HSE06 predicts that the (011) surface of monoclinic Ba2Cd(HPO4)2(H2PO4)2 (P21/c) (outermost layer H (out of BaHO2), subsurface BaO2 (out of BaHO2) and HO, from the bulk band edges) has an electron affinity (EA) of 0.70 eV. r2SCAN predicts that the (110) surface of monoclinic Cu2Ga2TeSe3 (C2) (outermost layer Cu, subsurface Se, from the bulk band edges) has an electron affinity (EA) of 4.49 eV. HSE06 gives the (10-10) surface of corundum-type Mg4Ta2O9 (P-3c1) (outermost layer Mg2O2, subsurface O, from the bulk band edges) an electron affinity (EA) of 1.17 eV. HSE06 predicts that the (01-11) surface of Ba6PtRu2O12Cl2 (P-3m1) (ending in O over Ba and BaO2Cl, from the bulk band edges) has an electron affinity (EA) of 2.02 eV. HSE06 predicts that the (110) surface of orthorhombic Zn2InPN4 (Pmn21) (outermost layer In, subsurface N, from the bulk band edges) has an electron affinity (EA) of 2.52 eV. r2SCAN predicts that the (110) surface of cubic Ga8BiAs7 (F-43m) (outermost layer Ga4BiAs3, subsurface Ga, from the bulk band edges) has an electron affinity (EA) of 4.48 eV. r2SCAN+rVV10 gives the (001) surface of CsAlCl4 (Pnma) (ending in Cl over Cl and CsCl2, from the bulk band edges) an electron affinity (EA) of 1.86 eV. r2SCAN predicts that the (110) surface of pseudowollastonite-type SrGeO3 (outermost layer a half-occupied layer of SrO2, subsurface O, from the bulk band edges) has an electron affinity (EA) of 2.07 eV. r2SCAN gives the (112) surface of tetragonal BaPr2ZnO5 (I4/mcm) (outermost layer a half-occupied layer of Zn2O2, subsurface O, from the bulk band edges) (remark: 4f levels left out) an electron affinity (EA) of 1.49 eV. r2SCAN predicts that the (101) surface of monoclinic Ti(AsO4)F (C2/c) (outermost layer 0.5 F (out of TiAsF), subsurface O, O, TiAsF0.5 (out of TiAsF) and O, from the bulk band edges) has an electron affinity (EA) of 6.38 eV. HSE06 gives the (01-18) surface of rhombohedral HgCdSeS (R3m) (outermost layer HgCdSeS, subsurface HgCdSeS, from the bulk band edges) an electron affinity (EA) of 5.13 eV. HSE06 predicts that the (110) surface of cubic CdZn3S4 (P-43m) (outermost layer CdZnS2, subsurface S, from the bulk band edges) has an electron affinity (EA) of 3.69 eV. r2SCAN gives the (100) surface of Sr(SCN)2 (C2/c) (ending in S over C, from the bulk band edges) an electron affinity (EA) of 2.63 eV. r2SCAN+U gives the (11-1) surface of monoclinic KMo2O2(PO4)(P2O7) (C2/c) (outermost layer a half-occupied layer of K, subsurface O, from the bulk band edges) an electron affinity (EA) of 3.06 eV. HSE06 gives the (101) surface of triclinic NbVF6 (P-1) (outermost layer a half-occupied layer of F, subsurface F, from the bulk band edges) an electron affinity (EA) of 3.81 eV. r2SCAN+rVV10 predicts that the (001) surface of orthorhombic AsPO4 (Pnma) (outermost layer 2 O (out of PO2), subsurface As, P (out of PO2) and O, from the bulk band edges) has an electron affinity (EA) of 2.32 eV. r2SCAN predicts that the (130) surface of orthorhombic BaAl2Si3O4N4 (Cmc21) (outermost layer AlON2, subsurface Si, from the bulk band edges) has an electron affinity (EA) of 1.97 eV. r2SCAN predicts that the (101) surface of orthorhombic Ba2IrO5 (Pnma) (outermost layer 2 O, subsurface Ba, from the bulk band edges) has an electron affinity (EA) of 3.54 eV. r2SCAN gives the (010) surface of Sr2InIrO6 double perovskite (outermost layer O, subsurface O, from the bulk band edges) an electron affinity (EA) of 4.78 eV. HSE06 predicts that the (110) surface of tetragonal Sr2SnO4 (P42/ncm) (outermost layer O, subsurface Sr, from the bulk band edges) has an electron affinity (EA) of 1.14 eV. r2SCAN+U predicts that the (10-11) surface of rhombohedral Cr2O3 (R-3c) (outermost layer O, subsurface Cr, O and Cr, from the bulk band edges) has an electron affinity (EA) of 3.26 eV. Experiment gives Cr2O3 (R-3c) an electron affinity of 3.93 eV. r2SCAN predicts that the (20-21) surface of Yb4Mg3H14 (P-62m) (ending in 3 H (out of 5 H) over H, from the bulk band edges) has an electron affinity (EA) of 1.99 eV. r2SCAN predicts that the (001) surface of KPO2F2 (Pnma) (ending in 2 F over K, from the bulk band edges) has an electron affinity (EA) of 1.27 eV. r2SCAN gives the (10-10) surface of trigonal MgZnSnF6 (P312) (outermost layer SnF2, subsurface Mg, from the bulk band edges) an electron affinity (EA) of 2.43 eV.